Computed values

Q: What does DFT-r2SCAN give for an O vacancy with added F near the interface of HfO2/SiO2 on Si(001) (model 2) (0.0 Å into the Si from interface 1, the upper (001) face of Si against SiO2) (remark: one site in one model; a metastable level in HSE06; the same calculation in HSE06 missed its lab check)?
A: The transition level above valence band of Si (+1/0) is 0.71 eV and the transition level above valence band of Si (0/-1) is 0.41 eV.

Q: What does HISS give for B substituting for Si near the interface between HfO2 and Si(001) (3.1 Å beneath the top (001) surface of Si in contact with HfO2, interface 1) (remark: one site in one model; the same calculation in HSE06 missed its lab check)?
A: The transition level above valence band of Si (0/-1) is 0.16 eV.